Computed values

CsBiS2 (R3m), on the lattice of CsBiSe2; HSE06; computed E_g (direct) 2.268 eV; vs measured: unstrained CsBiS2 (β, CsSbS2 type, P21/c): band gap 1.43 eV
triclinic SnZnCu2SSe3 (P1, #1), uniaxial strain ε = -1.5% along [001]; r2SCAN0; computed E_g (direct) 1.776 eV; vs measured: Cu2ZnSn(S0.25Se0.75)4 (alloy, kesterite, I-4): optical gap 1.1 eV (film, solar cell absorber, S/(S+Se) ratio by EDS, external quantum efficiency)
rhombohedral GaLuB2O6 (R-3, #148); HSE06; computed E_g (direct) 7.042 eV
triclinic C18H12N4 (P-1, #2), under 1.5 GPa pressure; HSE06+D3; computed E_g (direct) 2.162 eV
Mg8SSe7 (P3m1); PBEsol; computed E_g (direct) 2.589 eV
triclinic C4H6N2O4 (P-1, #2); r2SCAN+D3(BJ); computed E_g (direct) 3.482 eV
triclinic C24H12B2N4S4 (P-1, #2), under 1.5 GPa pressure; DD-r2SCANH (remark: doubtful: the k-mesh, or the interpolation on it, may be too coarse); computed E_g (direct) 1.339 eV
Cd3Zn3SSe5 (P3m1); M06-SX; computed E_g (direct) 1.742 eV; hole eff. mass (directional harmonic avg.) 0.399 m_0